[r²SCAN] Ba2HoReO6 (space group Fm-3m): real part of the dielectric function at 633 nm = 2.7, imaginary part of the dielectric constant at a wavelength of 633 nm = 0.06